ScInGaN3 (P-3m1) / rev-vdW-DF2 (remark: doubtful: it includes the strain energy of another functional's geometry) / energy of formation -0.64 eV/atom